Simulation summary

H-doped Cu(110) (one substitutional dopant, site 3.7 Å below the surface), H sits at the side of the vacancy, whose formation is included / rev-vdW-DF2 / H height above the topmost atoms of the clean surface: -2.49 Å / distance of H from the ideal lattice position: 1.73 Å / minimum H–Cu interatomic distance: 1.81 Å / H Bader charge: -0.21 e / largest shift in a host atom's position: 0.06 Å
stepped Mo(321) slab with one H-for-Mo substitution in its topmost atomic plane, H sits at the side of the vacancy, whose formation is included / rev-vdW-DF2 / H height above the topmost atoms of the clean surface: 0.59 Å / distance of H from the ideal lattice position: 2.39 Å / minimum H–Mo interatomic distance: 1.90 Å / H Bader charge: -0.44 e / largest shift in a host atom's position: 0.14 Å
substitutional H at a top-layer Co site of the Co/Si-terminated CoSi2(110) surface, H sits at the side of the vacancy, whose formation is included / rev-vdW-DF2 / H height above the topmost atoms of the clean surface: 1.29 Å / distance of H from the ideal lattice position: 2.34 Å / minimum H–Si interatomic distance: 1.51 Å / H Bader charge: -0.58 e / largest shift in a host atom's position: 0.24 Å
H substituting for one N atom 4.8 Å below the N-terminated (10-11) surface of TaN in the ε phase / rev-vdW-DF2 / H height above the topmost atoms of the clean surface: -4.74 Å / distance of H from the ideal lattice position: 0.10 Å / minimum H–Ta interatomic distance: 2.05 Å / H Bader charge: -0.62 e / largest shift in a host atom's position: 0.10 Å